Simulation summary

GGA-PBE predicts that magnesium cadmium zinc oxide (MgCd₂Zn₃O₆) (space group C222) (-0.5% (010) biaxial strain) has a hole eff. mass (directional harmonic avg.) of 0.364 m_e, an E(ε) − E(0) of 0.200 meV/atom and an average of the two in-plane principal stresses (tension taken as positive) of -0.410 GPa.
GGA-PBEsol predicts that hafnium titanium oxide (HfTiO₄) (space group P2₁/c) (+6.75% shear deformation between [001] and [010]) has a hole eff. mass (directional harmonic avg.) of 2.948 m_e.
GGA-PBE gives Pb3Ti2SnO9 (space group Cm) (-0.75% biaxial strain in the (001) plane) a hole eff. mass (directional harmonic avg.) of 0.657 m_e, an E(ε) − E(0) of 1.024 meV/atom and an average of the two in-plane principal stresses (tension taken as positive) of -1.234 GPa.
GGA-PBE predicts that Al₂GaBP₄ (space group Pm) has a hole eff. mass (directional harmonic avg.) of 0.373 m_e.
GFN1-xTB (tight binding) gives hexagonal BN (-4.5% (0001) biaxial strain) (remark: doubtful) a hole eff. mass (directional harmonic avg.) of 1.146 m_e.
SCAN predicts that AlBN2 (space group R3m) (+1% uniaxial strain along [0001], other dimensions held) (remark: doubtful) has a hole eff. mass (directional harmonic avg.) of 0.673 m_e.
GGA-PBE predicts that hafnium zirconium oxide (HfZr₃O₈) (space group Amm2) (+1.5% [100] uniaxial strain, lateral dimensions fixed) (remark: doubtful) has a hole eff. mass (directional harmonic avg.) of 1.480 m_e.
SCAN gives AlYPAs (space group R3m) a hole eff. mass (directional harmonic avg.) of 0.407 m_e.